First-principles data

Within r2SCAN ΔSCF on r2SCAN+rVV10 geometries, an O atom (in HO3Ru; bonded to Ru) of reacted RuO4 (split into GeHO3Ru (with GeH from the slab, on Ge) and O (on Ge)) on Ge(100)-(2×1), with one H on each dimer atom (coverage 0.78 per nm²) (remark: not checked against measurements; other products may be lower) is found to have a ΔBE_initial(O 1s) vs. O bonded to Ru in RuO4(g) of -0.79 eV. Within r2SCAN ΔSCF on r2SCAN+rVV10 geometries, an O atom (bonded to C, and to Mg of the surface; one of 2 alike) of intact adsorbed CoCp(CO)2 on clean (100)-oriented MgO surface (coverage 0.71 per nm²) (remark: not checked against measurements) is found to have an initial-state part of the O 1s shift (relative to O bonded to C in gaseous CoCp(CO)2) of 0.62 eV. Within r2SCAN ΔSCF on r2SCAN+rVV10 geometries, an O atom (bonded to C and Ru) of intact adsorbed Ru(acac)3 on bare Mo(110) (coverage 0.65 per nm²) (remark: not checked against measurements; partly dissociated, with a bond stretched by over 18%; at best metastable, as a reacted form is lower) is found to have an O 1s binding-energy shift excluding final-state relaxation, with the pre-adsorption surface work function added (reference: O bonded to 2 H in gas-phase H2O) of 1.11 eV. An O atom (bonded to 1 H at 0.99 Å, 1 Ga at 1.91 Å and 1 Zn at 1.98 Å; bonded to the added H; 1.5 Å into the amorphous InGaZnO4 from the interface) at Fe on Ga's site with added H (charge +1; spin moment 5 μB; 1.6 Å into the amorphous InGaZnO4 from the interface) in a stack of amorphous Al2O3 on amorphous InGaZnO4 was studied in PBEsol ΔSCF on HSE06 geometries (remark: atoms' shifts narrowly missed their lab check; one small model of the interface), where its initial-state component of the O 1s binding-energy shift, referenced to the average peak position inside the pristine a-InGaZnO4 equals 0.74 eV and its final-state contribution to the O 1s core-level shift relative to the mean line inside defect-free amorphous InGaZnO4 equals 0.92 eV. An O atom (bonded to O and 3 Zr of the surface) of adsorbed atomic O on hydroxyl-covered monoclinic ZrO2(-111) with a bridging OH density of 4.5 × 10¹⁴ cm⁻² (coverage 0.75 per nm²) was studied in r2SCAN ΔSCF on r2SCAN+rVV10 geometries (remark: not checked against measurements; a bond of the surface opens), where its ΔBE_initial(O 1s) vs. O bonded to 2 H in H2O(g) equals 1.15 eV. Within r2SCAN ΔSCF on r2SCAN+rVV10 geometries, an O atom (in C9H17N2O3Zr; bonded to 2 O) of the adsorbed product of the step O-Zr(C5H5)(NMe2)2* + O3 → O-Zr(NMe2)2(C5H5O3)* (earlier: ZrCp(NMe2)3 binds at O-H and loses NMe2 as HNMe2) on SiO2(101) (α-cristobalite, single SiOH: 4.9 nm⁻²) (coverage 0.61 per nm²) (remark: not checked against measurements; the product may have lower forms) is found to have an initial-state part of the O 1s shift (relative to O bonded to 2 O in gaseous O3) of -4.21 eV. Within r2SCAN ΔSCF on r2SCAN+rVV10 geometries, an O atom (bonded to C; one of 5 alike) of intact adsorbed dicobalt hexacarbonyl tert-butylacetylene on F-terminated m-HfO2(-111) (18.3 F nm⁻²) (coverage 0.76 per nm²) (remark: its lab check passed, but had no case like this; the surface is metastable, as it has a lower form; a bond of the surface opens) is found to have a ΔBE_initial(O 1s) vs. substrate peak of 0.89 eV. Within r2SCAN ΔSCF on r2SCAN+rVV10 geometries, an O atom (in a molecule with no bond to the surface; bonded to C) of intact adsorbed benzaldehyde on Ru(0001), with a full layer of H in fcc hollows (coverage 0.99 per nm²) (remark: not checked against measurements) is found to have an initial-state part of the O 1s shift (relative to O bonded to C in gaseous benzaldehyde, after adding the adsorbate-free surface's work function) of 0.35 eV. An O atom (bonded to C, and to 2 La of the surface) of intact adsorbed HCOOH on adsorbate-free hexagonal La2O3(0001) (coverage 0.83 per nm²) was studied in r2SCAN ΔSCF on r2SCAN+rVV10 geometries (remark: not checked against measurements; at best metastable, as a reacted form is lower; a bond of the surface opens), where its ΔBE_initial(O 1s) vs. O bonded to C in HCOOH(g) equals -1.40 eV. La on Hf's site next to La on Zr's site in HfZrO4 (Pc) (polar orthorhombic phase, Hf and Zr in alternate (001) planes, charge 0, atom: O with 1 O at 1.50 Å, 2 Hf at 2.21 to 2.27 Å and 1 Zr at 2.40 Å, 4.5 Å from the defect) was studied in r2SCAN ΔSCF (remark: such values missed their lab check), where its initial-state component of the oxygen 1s XPS chemical shift, referenced to the same crystallographic site in the defect-free host equals 3.13 eV. An O atom (bonded to 3 Zr at 2.01 to 2.17 Å; 2.4 Å from the defect's centre; 1.5 Å into the amorphous ZrO2 from the interface) at an O vacancy (charge -1; spin moment 1 μB; 0.1 Å into the amorphous Al2O3 from the interface) in a stack of a-ZrO2/a-Al2O3 stack was studied in PBEsol ΔSCF on HSE06 geometries (remark: atoms' shifts narrowly missed their lab check; one small model of the interface), where its initial-state component of the O 1s binding-energy shift, referenced to the average peak position inside the pristine a-ZrO2 equals -0.43 eV and its final-state contribution to the O 1s core-level shift relative to the mean line inside defect-free amorphous ZrO2 equals -0.05 eV. An O atom (bonded to 1 Si at 1.60 Å and 1 Ga at 1.81 Å with an angle of 120°; 3.1 Å from the defect's centre; 0.9 Å into the amorphous SiO2 from the interface at the metal face (0001) of Al0.25Ga0.75N) at a Ga dangling bond (backed by three N) (charge 0; spin moment 1 μB; 0.5 Å into the Al0.25Ga0.75N from the interface at the metal face (0001) of Al0.25Ga0.75N) in a stack of Al0.25Ga0.75N with SiO2 films on its polar faces was studied in PBEsol ΔSCF on HSE06 geometries (remark: atoms' shifts narrowly missed their lab check; one small model of the interface), where its initial-state component of the O 1s binding-energy shift, referenced to the average peak position inside the pristine a-SiO2 equals -0.61 eV and its final-state contribution to the O 1s core-level shift relative to the mean line inside defect-free amorphous SiO2 equals -0.98 eV. An O atom (in C11H19O2; bonded to C, and to Cu of the surface; one of 2 alike) of reacted 2,2,6,6-tetramethyl-3,5-heptanedione (enol) (split into C11H19O2 (on Cu) and H (on O)) on clean (111)-oriented Cu2O surface (coverage 0.81 per nm²) was studied in r2SCAN ΔSCF on r2SCAN+rVV10 geometries (remark: its lab check passed, but had no case like this; another termination may be more stable; the surface is metastable, as it has a lower form; includes a rearrangement of the slab; other products may be lower), where its ΔBE_initial(O 1s) vs. substrate peak equals 0.04 eV. An O atom (bonded to 1 Ga at 1.82 Å and 2 Zn at 2.00 to 2.05 Å; 2.6 Å from the defect's centre; 6.8 Å into the amorphous InGaZnO4 from the interface) at W on Ga's site with added H (charge +3; spin moment 1 μB; 6.8 Å into the amorphous InGaZnO4 from the interface) in a stack of a-SiO2/a-InGaZnO4 stack was studied in PBEsol ΔSCF on HSE06 geometries (remark: atoms' shifts narrowly missed their lab check; one small model of the interface; includes a wider rearrangement of the stack; an unsure alignment), where its initial-state term of ΔEB(O 1s) relative to the same atom in the defect-free model equals 0.60 eV and its final-state (screening) contribution to the O 1s binding energy shift relative to the same atom in the defect-free structure equals 0.04 eV.